Computed values

[PBEsol] S diffusion along the Σ17 (410)[001] symmetric tilt grain boundary in fcc Cu (remark: the same calculation in r2SCAN missed its lab check): segregation energy from the Cu lattice interior, most stable bulk site as reference (negative = stable segregation) = -0.94 eV
[RPBE] C diffusion along the coincidence interface of Cu(111) with Ru(0001), matched at 13:12 surface cells, rotated by 16.1°, Ru strained by -2.7% and -2.7% (remark: the same calculation in r2SCAN missed its lab check; an idealized interface; metastable, as the host can rebuild around the defect): segregation energy from the Cu lattice interior, most stable bulk site as reference (negative = stable segregation) = -2.03 eV
[PBEsol] Ge diffusion along the Si-terminated 3C-SiC(111)/Cu(111) coincidence interface, 13:9 surface unit cells, twist angle 13.9°, in-plane strain in SiC of -1.4% and -1.4% (remark: the same calculation in r2SCAN missed its lab check; an idealized interface): segregation energy from the Cu lattice interior, most stable bulk site as reference (negative = stable segregation) = -0.33 eV
[RPBE+D4] Co diffusion along the coherent interface of Cu(111) with two sheets of h-BN, 1:1 surface unit cells, twist angle 0°, in-plane strain in BN of 0.7% and 0.7% (remark: the same calculation in r2SCAN missed its lab check; an idealized interface; its electronic state is unsure; its dispersion energy is unsure): segregation energy from the Cu lattice interior, most stable bulk site as reference (negative = stable segregation) = 0.00 eV
[r²SCAN+rVV10] Al diffusion along the coincidence interface of Cu(111) with two sheets of 2H-MoS2, 19:12 surface unit cells, twist angle 6.6°, in-plane strain in MoS2 of -0.2% and -0.2% (remark: the same calculation in r2SCAN missed its lab check; an idealized interface): segregation energy from the Cu lattice interior, most stable bulk site as reference (negative = stable segregation) = 0.06 eV
[PBEsol] Cl diffusion along the coincidence interface of Cu(001) with TiN(001), 13:9 surface unit cells, twist angle 33.7°, in-plane strain in TiN of 1.5% and 1.5% (remark: the same calculation in r2SCAN missed its lab check; an idealized interface): segregation energy from the Cu lattice interior, most stable bulk site as reference (negative = stable segregation) = -1.69 eV
[RPBE] O diffusion along the coincidence interface of Cu(111) with N-terminated WC-type TaN(0001), 4:3 surface unit cells, twist angle 30°, in-plane strain in TaN of -0.6% and -0.6% (remark: the same calculation in r2SCAN missed its lab check; an idealized interface): segregation energy from the Cu lattice interior, most stable bulk site as reference (negative = stable segregation) = -0.35 eV